Computed values

[r2SCAN+rVV10 in VASP] a single W adatom on graphene under 1.5% of biaxial tension (remark: this method missed its lab check on barriers; functionals disagree on its spin): lowest hopping diffusion barrier = 0.013 eV
[RPBE] single Co adatom on Ta(110) with Sb in a quarter of its top layer (remark: not checked against measurements; the adatom is metastable, as it's lower once it enters or rearranges the surface; the adatom is partly embedded, or the surface buckles under it; functionals disagree on its spin; the added element's arrangement is assumed): lowest hopping diffusion barrier = 0.817 eV, exchange diffusion barrier with a surface atom = 0.204 eV
[r2SCAN+rVV10] a single Sn adatom on Pd(111) (remark: this method missed its lab check on barriers; the slab's magnetism may be an artefact): lowest hopping diffusion barrier = 0.140 eV
[r2SCAN+rVV10] a single Ni adatom on Nb(110) (remark: this method missed its lab check on barriers): lowest hopping diffusion barrier = 0.396 eV
[PBEsol] single Sb atom adsorbed on 4H-SiC(0001) whose top-layer Si atoms each carry one H (remark: the same calculation in r2SCAN+rVV10 missed its lab check on barriers; it may desorb before it hops; it has partly or wholly broken a bond of the surface): lowest hopping diffusion barrier = 1.877 eV
[r2SCAN+rVV10] single W adatom on Cu(100) with Pt in a quarter of its top layer (remark: not checked against measurements; a lower route may have been missed; a lower site may have been missed; the adatom is metastable, as it's lower once it enters or rearranges the surface; functionals disagree on its spin; the added element's arrangement is assumed): lowest hopping diffusion barrier = 0.763 eV, exchange diffusion barrier with a surface atom = 0.457 eV
[rev-vdW-DF2] one fluorine atom adsorbed on a 1T-phase HfSe2 monolayer (remark: the same calculation in r2SCAN+rVV10 missed its lab check on barriers): lowest hopping diffusion barrier = 0.798 eV
[PBEsol] single W adatom on monolayer WSe2 under 1.5% of biaxial tension (remark: the same calculation in r2SCAN+rVV10 missed its lab check on barriers; a closer site of lower spin may have been missed; the adatom is metastable, as it's lower once it enters or rearranges the surface): lowest hopping diffusion barrier = 0.511 eV
[r2SCAN+rVV10] Zr adatom on W(110) (remark: this method missed its lab check on barriers): lowest hopping diffusion barrier = 0.454 eV
[r2SCAN+rVV10] Zn adatom on Ag(111) (remark: this method missed its lab check on barriers): lowest hopping diffusion barrier = 0.066 eV
[PBEsol] Ag adatom on Al(110) (remark: the same calculation in r2SCAN+rVV10 missed its lab check on barriers): lowest hopping diffusion barrier = 0.499 eV, Ea for hopping along the second-fastest diffusion direction = 0.971 eV, exchange diffusion barrier with a surface atom = 0.375 eV
[rev-vdW-DF2] isolated Ge adatom on the clean (010) surface of NiSi (space group Pnma, shortest axis b) (remark: the same calculation in r2SCAN+rVV10 missed its lab check on barriers; probably depends on the cell's size; the thin slab distorts; the surface is metastable, as it has a lower form): lowest hopping diffusion barrier = 0.711 eV, Ea for hopping along the second-fastest diffusion direction = 0.833 eV
[RPBE] V adatom on Rh(110) (remark: the same calculation in r2SCAN+rVV10 missed its lab check on barriers; the adatom is metastable, as it's lower once it enters or rearranges the surface; functionals disagree on its spin): lowest hopping diffusion barrier = 0.118 eV, Ea for hopping along the second-fastest diffusion direction = 1.199 eV, exchange diffusion barrier with a surface atom = 0.152 eV
[PBEsol] a single Ag adatom on Ru(0001) under 3% of biaxial compression (remark: not checked against measurements): lowest hopping diffusion barrier = 0.066 eV
[r2SCAN+rVV10] Ga adatom on Au(111) (remark: this method missed its lab check on barriers): lowest hopping diffusion barrier = 0.090 eV
[PBEsol] a single Si adatom on Pt(100) (remark: the same calculation in r2SCAN+rVV10 missed its lab check on barriers): lowest hopping diffusion barrier = 1.569 eV